Calculated properties

Calculations on a S_N center (next to 6 Ta) in Ta₂Nb₄C₃N₃ (P-3m1) (1 out of 12) with r2SCAN yield an average DOS within approximately ±0.4 eV of the Fermi level of 0.308 states/eV per atom. With HSE12s, we obtain for a Pd₅Sn(10-10) slab (R32) (film 5.5 angstroms in thickness) an average DOS within approximately ±0.2 eV of the Fermi level of 0.461 states/eV per atom. Calculations on a Nb₃Ni₂(110) slab (I4/mmm) (film 4.5 angstroms in thickness) with r2SCAN yield a work function φ of 4.4 eV. When bulk Sn (α (gray tin), Fd-3m) is measured, the band gap is 0.0 eV (zero-gap). Calculations on a body-centered tetragonal Sn(101) slab (I4/mmm) (film 15.4 angstroms in thickness) with MVS yield a theoretical band gap Eg of 0.0 eV. Calculations on a P_Sb× center in ordered InP₀.₆Sb₀.₄ (C2) (40 atoms/cell) with r2SCAN yield a mean outward NN displacement Δr around the defect of -0.197 Å and a maximum atomic displacement in the host lattice of 0.205 Å. Calculations on HfTaC2 (P4/nmm) with PBEsol yield a bulk modulus of 295 GPa. With r2SCAN, we obtain for the (111) surface of Mg3Ga (Pm-3m) (7.5 Å film) a specific surface energy of 0.6 J/m². With vdW-DF-C09, we obtain for Hf₂ZrSnS₈ (Pm) an average electron effective mass of 0.42 mₑ. Calculations on a Beᵢ× center in Be₂CdZn₂Se₅ (R3m) (40-atom supercell, elemental reference states) with HSE06 yield an energy of formation of 2.5 eV. With PET-OMat-S (machine-learned potential), we obtain for a V_Zr× center (5-fold site) in HfZr₂Pd₄As₄ (P1) (33-atom supercell, elemental reference states) an energy of formation of 2.7 eV. Calculations on Au₂Ni₃Sn₂ (R-3m) with PBEsol yield a theoretical band gap Eg of 0.0 eV. Calculations on ZrSnSSe₃ (Pm) with MS0 yield a directionally averaged hole effective mass (harmonic mean) of 0.417 mₑ.